Q: What does r2SCAN give for trigonal SmLa3O6 (space group P3m1, no. 156) (remark: 4f moments left out)?
A: The net magnetic moment μ is 0.00 μB per atom.

Q: What does r2SCAN give for La9Rh2Si2P7 (space group I4/mmm)?
A: The net magnetic moment μ is 0.00 μB per atom.

Task: estimate the r2SCAN result for LiY4RhSi4 (space group P21/m).
Answer: net magnetic moment μ 0.06 μB per atom

Q: What does r2SCAN give for monoclinic Cu2Li10BN5 (space group C2/m, no. 12)?
A: The net magnetic moment μ is 0.00 μB per atom.

Task: estimate the r2SCAN+U result for orthorhombic Ni3LiO4 (space group Immm, no. 71).
Answer: net magnetic moment μ 0.12 μB per atom

Q: What does r2SCAN+U give for LiFeCr2O8 (space group P-4)?
A: The net magnetic moment μ is 0.00 μB per atom.

Q: What does r2SCAN give for monoclinic MoCrNa2S4 (space group P2/m, no. 10)?
A: The net magnetic moment μ is 0.00 μB per atom.

In experiments on FeAlO3 (Pna21), the saturation moment per atom is 0.08 μB (orthorhombic, powder, approximate, spontaneous magnetization per Fe).
Task: estimate the r2SCAN+U result for FeAlO3 (space group Pna21).
Answer: net magnetic moment μ 0.00 μB per atom